{"compound": "Ag2PtCl6", "space_group": "R-3, rhombohedral", "method": "PBE", "volume [Å³/atom]": 28.3}
{"compound": "Cs3SbF6", "space_group": "R3, rhombohedral", "method": "r2SCAN", "volume [Å³/atom]": 23.6}
{"compound": "NiZnSb2", "space_group": "P-3m1, trigonal", "method": "r2SCAN", "volume [Å³/atom]": 19.7}
{"compound": "ScV2Sb", "space_group": "Fm-3m, cubic", "method": "r2SCAN", "volume [Å³/atom]": 17.9}
{"compound": "Ti6Sb2N", "space_group": "P-3m1", "method": "PBEsol", "volume [Å³/atom]": 15.6}
{"compound": "Cs2AuCl", "space_group": "P4/mmm, tetragonal", "method": "r²SCAN+rVV10", "volume [Å³/atom]": 35.5}
{"compound": "Li5Ti3O8", "space_group": "P2/m, monoclinic", "method": "r²SCAN+U", "volume [Å³/atom]": 8.9}
{"compound": "MgFeGaS4", "space_group": "I-4", "method": "r2SCAN", "volume [Å³/atom]": 22.3}
{"compound": "Na4VO4F", "space_group": "Cc, monoclinic", "method": "PBE", "volume [Å³/atom]": 15.5}
{"compound": "CsFeNbSe4", "space_group": "I-4, tetragonal", "method": "r2SCAN", "volume [Å³/atom]": 32.4}
{"compound": "CuAlSi2P4", "space_group": "I-42m, tetragonal", "method": "r²SCAN+rVV10", "volume [Å³/atom]": 18.3}
{"compound": "Ca2PtAl", "space_group": "Amm2, orthorhombic", "method": "r2SCAN", "volume [Å³/atom]": 25.7}